Calculated properties

Compound & Symmetry & Case & Method & Remark & Result \\
\hline
TaVO5 & Pnma & holes & r²SCAN + spin-orbit coupling & - & Seebeck coefficient at 900 K (doping 1e+18 per cm³) 783 μV/K; Seebeck coefficient at 900 K (doping 1e+19 per cm³) 584 μV/K; Seebeck coefficient at 900 K (doping 1e+20 per cm³) 386 μV/K; Seebeck coefficient at 900 K (doping 1e+21 per cm³) 188 μV/K \\
Ag3Sc(PO4)2 & C2/m & holes & HSE06 + spin-orbit coupling & The holes are so heavy that they may hop rather than move in bands, which the calculation assumes & Seebeck coefficient at 900 K (doping 1e+18 per cm³) 814 μV/K; Seebeck coefficient at 900 K (doping 1e+19 per cm³) 615 μV/K; Seebeck coefficient at 900 K (doping 1e+20 per cm³) 416 μV/K; Seebeck coefficient at 900 K (doping 1e+21 per cm³) 212 μV/K \\
Ca2BaS3 & P-3m1, no. 164 & electrons & HSE06 + spin-orbit coupling & - & Seebeck coefficient at 900 K (doping 1e+18 per cm³) -644 μV/K; Seebeck coefficient at 900 K (doping 1e+19 per cm³) -446 μV/K; Seebeck coefficient at 900 K (doping 1e+20 per cm³) -252 μV/K; Seebeck coefficient at 900 K (doping 1e+21 per cm³) -88 μV/K \\
CsCl-type RbBr & Pm-3m & holes & r²SCAN + spin-orbit coupling & - & Seebeck coefficient at 900 K (doping 1e+18 per cm³) 880 μV/K; Seebeck coefficient at 900 K (doping 1e+19 per cm³) 682 μV/K; Seebeck coefficient at 900 K (doping 1e+20 per cm³) 484 μV/K; Seebeck coefficient at 900 K (doping 1e+21 per cm³) 286 μV/K \\
SmN & Fm-3m & holes & r²SCAN + spin-orbit coupling & The undoped crystal's own electrons and holes change the coefficient by 10 μV/K or more up to 10¹⁹ per cm³ at 300 K, up to 10²⁰ at 600 K and up to 10²⁰ at 900 K, and the second set's often at heavier doping and lower temperature too. Those values, of which some even have their sign reversed, hang on the gap, and on giving electrons and holes the same relaxation time. r2SCAN usually makes a gap too narrow. In the DFT code and without spin-orbit coupling, HSE06 gives these bands a gap of 0.65 eV & Seebeck coefficient at 900 K (doping 1e+18 per cm³) -56 μV/K; Seebeck coefficient at 900 K (doping 1e+19 per cm³) -28 μV/K; Seebeck coefficient at 900 K (doping 1e+20 per cm³) 200 μV/K; Seebeck coefficient at 900 K (doping 1e+21 per cm³) 177 μV/K \\
Mg3Te2Se & Cc & electrons & r²SCAN + spin-orbit coupling & - & Seebeck coefficient at 900 K (doping 1e+18 per cm³) -522 μV/K; Seebeck coefficient at 900 K (doping 1e+19 per cm³) -334 μV/K; Seebeck coefficient at 900 K (doping 1e+20 per cm³) -193 μV/K \\
monoclinic scandia & - & holes & HSE06 + spin-orbit coupling & - & Seebeck coefficient at 900 K (doping 1e+18 per cm³) 796 μV/K; Seebeck coefficient at 900 K (doping 1e+19 per cm³) 598 μV/K; Seebeck coefficient at 900 K (doping 1e+20 per cm³) 401 μV/K; Seebeck coefficient at 900 K (doping 1e+21 per cm³) 217 μV/K \\
RbScS2O8 & P-3m1, no. 164 & electrons & HSE06 + spin-orbit coupling & - & Seebeck coefficient at 900 K (doping 1e+18 per cm³) -707 μV/K; Seebeck coefficient at 900 K (doping 1e+19 per cm³) -509 μV/K; Seebeck coefficient at 900 K (doping 1e+20 per cm³) -313 μV/K; Seebeck coefficient at 900 K (doping 1e+21 per cm³) -147 μV/K \\
BiP3O9 (bismuth metaphosphate) & C222_1, no. 20 & electrons & HSE06 + spin-orbit coupling & - & Seebeck coefficient at 900 K (doping 1e+18 per cm³) -777 μV/K; Seebeck coefficient at 900 K (doping 1e+19 per cm³) -578 μV/K; Seebeck coefficient at 900 K (doping 1e+20 per cm³) -380 μV/K; Seebeck coefficient at 900 K (doping 1e+21 per cm³) -182 μV/K \\
BeCd4Te5 & I-4, no. 82 & holes & r²SCAN + spin-orbit coupling & - & Seebeck coefficient at 900 K (doping 1e+18 per cm³) 625 μV/K; Seebeck coefficient at 900 K (doping 1e+19 per cm³) 428 μV/K; Seebeck coefficient at 900 K (doping 1e+20 per cm³) 237 μV/K; Seebeck coefficient at 900 K (doping 1e+21 per cm³) 87 μV/K \\
Ba2Zr7O16 & R-3 & electrons & HSE06 + spin-orbit coupling & - & Seebeck coefficient at 900 K (doping 1e+18 per cm³) -750 μV/K; Seebeck coefficient at 900 K (doping 1e+19 per cm³) -552 μV/K; Seebeck coefficient at 900 K (doping 1e+20 per cm³) -353 μV/K; Seebeck coefficient at 900 K (doping 1e+21 per cm³) -156 μV/K \\
InMg2CuS4 & I-42m, no. 121 & electrons & r²SCAN + spin-orbit coupling & - & Seebeck coefficient at 900 K (doping 1e+18 per cm³) -458 μV/K; Seebeck coefficient at 900 K (doping 1e+19 per cm³) -265 μV/K; Seebeck coefficient at 900 K (doping 1e+20 per cm³) -107 μV/K \\
Ag5LaF8 & I-4m2, no. 119 & holes & HSE06 + spin-orbit coupling & The holes are so heavy that they may hop rather than move in bands, which the calculation assumes & Seebeck coefficient at 900 K (doping 1e+18 per cm³) 834 μV/K; Seebeck coefficient at 900 K (doping 1e+19 per cm³) 635 μV/K; Seebeck coefficient at 900 K (doping 1e+20 per cm³) 437 μV/K; Seebeck coefficient at 900 K (doping 1e+21 per cm³) 238 μV/K \\
Sc2Te3 (scandium(III) telluride) & R-3, no. 148 & electrons & r²SCAN + spin-orbit coupling & The undoped crystal's own electrons and holes change the coefficient by 10 μV/K or more up to 10¹⁹ per cm³ at 300 K, up to 10²⁰ at 600 K and up to 10²⁰ at 900 K, and the second set's often at heavier doping and lower temperature too. Those values, of which some even have their sign reversed, hang on the gap, and on giving electrons and holes the same relaxation time. r2SCAN usually makes a gap too narrow. HSE06 gives these bands a gap of 0.56 eV & Seebeck coefficient at 900 K (doping 1e+18 per cm³) 99 μV/K; Seebeck coefficient at 900 K (doping 1e+19 per cm³) 84 μV/K; Seebeck coefficient at 900 K (doping 1e+20 per cm³) -101 μV/K; Seebeck coefficient at 900 K (doping 1e+21 per cm³) -146 μV/K \\
NiSrC2 & Amm2, no. 38 & holes & HSE06 + spin-orbit coupling & - & Seebeck coefficient at 900 K (doping 1e+18 per cm³) 44 μV/K; Seebeck coefficient at 900 K (doping 1e+19 per cm³) 232 μV/K; Seebeck coefficient at 900 K (doping 1e+20 per cm³) 273 μV/K; Seebeck coefficient at 900 K (doping 1e+21 per cm³) 125 μV/K \\
RbBO2 (rubidium metaborate) & R-3c, no. 167 & electrons & r²SCAN + spin-orbit coupling & - & Seebeck coefficient at 900 K (doping 1e+18 per cm³) -559 μV/K; Seebeck coefficient at 900 K (doping 1e+19 per cm³) -362 μV/K; Seebeck coefficient at 900 K (doping 1e+20 per cm³) -176 μV/K \\
ThOS (thorium oxysulfide) & P4/nmm, no. 129 & holes & r²SCAN + spin-orbit coupling & - & Seebeck coefficient at 900 K (doping 1e+18 per cm³) 655 μV/K; Seebeck coefficient at 900 K (doping 1e+19 per cm³) 458 μV/K; Seebeck coefficient at 900 K (doping 1e+20 per cm³) 265 μV/K; Seebeck coefficient at 900 K (doping 1e+21 per cm³) 112 μV/K \\
ordered Cd0.5Zn0.5SnAs2 & I-4, no. 82 & holes & HSE06 + spin-orbit coupling & - & Seebeck coefficient at 900 K (doping 1e+18 per cm³) 13 μV/K; Seebeck coefficient at 900 K (doping 1e+19 per cm³) 400 μV/K; Seebeck coefficient at 900 K (doping 1e+20 per cm³) 239 μV/K; Seebeck coefficient at 900 K (doping 1e+21 per cm³) 103 μV/K \\
Ba2DyNbO6 (barium dysprosium niobate) & Fm-3m, no. 225 & electrons & r²SCAN + spin-orbit coupling & - & Seebeck coefficient at 900 K (doping 1e+18 per cm³) -772 μV/K; Seebeck coefficient at 900 K (doping 1e+19 per cm³) -574 μV/K; Seebeck coefficient at 900 K (doping 1e+20 per cm³) -376 μV/K; Seebeck coefficient at 900 K (doping 1e+21 per cm³) -179 μV/K \\
matlockite-type strontium chlorofluoride & - & holes & r²SCAN + spin-orbit coupling & The holes are so heavy that they may hop rather than move in bands, which the calculation assumes & Seebeck coefficient at 900 K (doping 1e+18 per cm³) 889 μV/K; Seebeck coefficient at 900 K (doping 1e+19 per cm³) 690 μV/K; Seebeck coefficient at 900 K (doping 1e+20 per cm³) 492 μV/K; Seebeck coefficient at 900 K (doping 1e+21 per cm³) 296 μV/K \\
AgAsTeO6 & P-31c, no. 163 & holes & HSE06 + spin-orbit coupling & - & Seebeck coefficient at 900 K (doping 1e+18 per cm³) 832 μV/K; Seebeck coefficient at 900 K (doping 1e+19 per cm³) 634 μV/K; Seebeck coefficient at 900 K (doping 1e+20 per cm³) 435 μV/K; Seebeck coefficient at 900 K (doping 1e+21 per cm³) 235 μV/K \\
ordered Mg0.5Hg0.25Zn0.25S & I-42m, no. 121 & electrons & HSE06 + spin-orbit coupling & - & Seebeck coefficient at 900 K (doping 1e+18 per cm³) -451 μV/K; Seebeck coefficient at 900 K (doping 1e+19 per cm³) -258 μV/K; Seebeck coefficient at 900 K (doping 1e+20 per cm³) -99 μV/K \\
Ge2OF2 & C2/m, no. 12 & holes & HSE06 + spin-orbit coupling & - & Seebeck coefficient at 900 K (doping 1e+18 per cm³) 762 μV/K; Seebeck coefficient at 900 K (doping 1e+19 per cm³) 564 μV/K; Seebeck coefficient at 900 K (doping 1e+20 per cm³) 366 μV/K; Seebeck coefficient at 900 K (doping 1e+21 per cm³) 172 μV/K \\
ScBiSe3 & P2_1/m, no. 11 & holes & HSE06 + spin-orbit coupling & - & Seebeck coefficient at 900 K (doping 1e+18 per cm³) 426 μV/K; Seebeck coefficient at 900 K (doping 1e+19 per cm³) 389 μV/K; Seebeck coefficient at 900 K (doping 1e+20 per cm³) 200 μV/K; Seebeck coefficient at 900 K (doping 1e+21 per cm³) 71 μV/K \\